Computed values

elementary step RhO(CHD)* → RhO* + CHD* over Rh(211), chd: 1,3-cyclohexadiene by optB88-vdW//rev-vdW-DF2 (remark: the same calculation in rev-vdW-DF2 missed its lab check; the barrier may be too low, as DFT didn't follow the whole path) => activation barrier from the adsorbed reactant 0.14 eV
bond scission of adsorbed WOBr2 that gives WOBr* and Br* on tungsten (110) by RPBE//rev-vdW-DF2 (remark: an earlier saddle may be higher; the top lies below the separated reactants or products) => activation barrier from the adsorbed reactant -0.32 eV
reaction Rh(acac)(CO)* → Rh(acac)* + CO* on Al/Rh-terminated RhAl(110), acac: acetylacetonate by rev-vdW-DF2 (remark: this method missed its lab check; an earlier saddle may be higher) => activation barrier from the adsorbed reactant 0.46 eV
bond scission of adsorbed SiH2Cl2 that gives SiHCl2* and H* on molybdenum (321) by RPBE//rev-vdW-DF2 (remark: it probably has a faster way to split; the saddle is mainly another motion than the bond's breaking; further bonds break past the saddle) => activation barrier from the adsorbed reactant 0.20 eV, energy of the transition state relative to the gas-phase reactant 0.26 eV
CH3N* → CH3* + N* on the Mo/N-terminated β-Mo2N(001) surface by rev-vdW-DF2 (remark: this method missed its lab check) => activation barrier from the adsorbed reactant 1.03 eV
CH2N(ads) → HCN(ads) + H(ads) on Si-terminated TaSi2(10-12) by rev-vdW-DF2 (remark: this method missed its lab check; the surface itself rearranges) => activation barrier from the adsorbed reactant 1.49 eV
reaction Al(CH3CH(CH2)CH3)2(CH3)* → Al(CH3CH(CH2)CH3)(CH3)* + CH3CH(CH2)CH3* on Al-terminated Al3Ti(110) by rev-vdW-DF2 (remark: this method missed its lab check) => activation barrier from the adsorbed reactant 0.28 eV, energy of the transition state relative to the gas-phase reactant -0.77 eV
splitting of adsorbed SiI2N(CH3)2 into adsorbed SiIN(CH3)2 and one iodine adatom on the silicon-terminated (10-11) plane of hexagonal MoSi2 by rev-vdW-DF2 (remark: this method missed its lab check) => activation barrier from the adsorbed reactant 0.02 eV
scission of SiHI2* into SiHI* and I* on the (011) face of IrSi terminated by Si (axes b < a < c) by rev-vdW-DF2 (remark: this method missed its lab check) => activation barrier from the adsorbed reactant 0.07 eV
scission of SiClF2* into SiClF* and F* on the (011) face of PtSi terminated by Si (axes b < a < c) by RPBE//rev-vdW-DF2 => activation barrier from the adsorbed reactant 0.94 eV
the reaction Al(N(CH3)2)Cl* → Al(N(CH3)2)* + Cl* on Al/Sc-terminated Al3Sc(111) by optB88-vdW//rev-vdW-DF2 (remark: the same calculation in rev-vdW-DF2 missed its lab check) => activation barrier from the adsorbed reactant 0.48 eV
CH3NH2* fragmentation step giving CH3* + NH2* on a CoSi2(110) slab with an Co/Si mixed termination by optB88-vdW//rev-vdW-DF2 (remark: the same calculation in rev-vdW-DF2 missed its lab check) => activation barrier from the adsorbed reactant 1.96 eV, energy of the transition state relative to the gas-phase reactant 0.72 eV
acac ligand loss from adsorbed Ru(acac)(CO) to give Ru(CO)* and acac* on Ru(10-15), acac: acetylacetonate by optB88-vdW//rev-vdW-DF2 (remark: the same calculation in rev-vdW-DF2 missed its lab check; the barrier may be too low, as DFT didn't follow the whole path) => activation barrier from the adsorbed reactant 0.48 eV
bond scission in CHNH* yielding HCN* + H* on Si-terminated HfSi(210) (axes chosen so that b < c < a) by rev-vdW-DF2 (remark: this method missed its lab check) => activation barrier from the adsorbed reactant 1.33 eV
the reaction SiHF3* → SiHF2* + F* on Co/Si-terminated CoSi(100) by r2SCAN+rVV10//rev-vdW-DF2 (remark: the same calculation in rev-vdW-DF2 missed its lab check; the slab's lower magnetic state isn't used) => activation barrier from the adsorbed reactant 0.56 eV, energy of the transition state relative to the gas-phase reactant -0.87 eV
bond scission in adsorbed C2H2 to give 2 CH* on the Si/Ti-terminated surface of Ti5Si3(0001) by optB88-vdW//rev-vdW-DF2 (remark: the same calculation in rev-vdW-DF2 missed its lab check; the program warned about an electronic state; the saddle has no imaginary mode on a rigid slab; the barrier may be too low, as DFT didn't follow the whole path) => activation barrier from the adsorbed reactant 1.79 eV
elementary step *SiF2I → *SiFI + *F on the Si/Ti-terminated (131) facet of TiSi2 (C54 structure, a < b < c) by r2SCAN+rVV10//rev-vdW-DF2 (remark: the same calculation in rev-vdW-DF2 missed its lab check) => activation barrier from the adsorbed reactant 0.54 eV
reaction AlCpCl2* → AlCpCl* + Cl* on Al-terminated γ-TiAl(110) by rev-vdW-DF2 (remark: this method missed its lab check; the top lies below the separated reactants or products) => activation barrier from the adsorbed reactant 0.14 eV, energy of the transition state relative to the gas-phase reactant -1.90 eV
reaction HMe-amd* → Me-amd* + H* on Sc/Si-terminated ScSi(010) (axes c < a < b), HMe-amd: N,N'-dimethylacetamidine, Me-amd: N,N'-dimethylacetamidinate by RPBE//rev-vdW-DF2 (remark: the program warned about an electronic state) => activation barrier from the adsorbed reactant 0.42 eV, energy of the transition state relative to the gas-phase reactant -0.14 eV
the reaction Ru(cyclo[CH2CHCHCHCHCH])(CO)3* → Ru(CO)3* + cyclo[CH2CHCHCHCHCH]* on Ru/Si-terminated CsCl-type RuSi(110) by RPBE//rev-vdW-DF2 (remark: only an estimate, as no saddle converged) => activation barrier from the adsorbed reactant 0.22 eV
Al(Me-amd)(C2H5)2* dissociation into Al(Me-amd)(C2H5)* and C2H5* on Al/Ir-terminated IrAl(110), Me-amd: N,N'-dimethylacetamidinate by optB88-vdW//rev-vdW-DF2 (remark: the same calculation in rev-vdW-DF2 missed its lab check; the top lies below the separated reactants or products) => activation barrier from the adsorbed reactant -0.02 eV, energy of the transition state relative to the gas-phase reactant -2.18 eV
the reaction SiCH3* → CH3* + Si* on Si-terminated NbSi2(10-12) by RPBE//rev-vdW-DF2 (remark: the surface itself rearranges) => activation barrier from the adsorbed reactant 1.82 eV
the reaction MoO2Cl* → MoO2* + Cl* on Si-terminated Mo5Si3(110) by RPBE//rev-vdW-DF2 (remark: the saddle is mainly another motion than the bond's breaking) => activation barrier from the adsorbed reactant 0.55 eV
the reaction Ir(EtCp)(cod)* → Ir(cyclo[CCH2CH2CHCHCH2CH2CH])(EtCp)* + H* on Ir(211), cod: 1,5-cyclooctadiene by r2SCAN+rVV10//rev-vdW-DF2 (remark: the same calculation in rev-vdW-DF2 missed its lab check) => activation barrier from the adsorbed reactant 0.27 eV, energy of the transition state relative to the gas-phase reactant -4.87 eV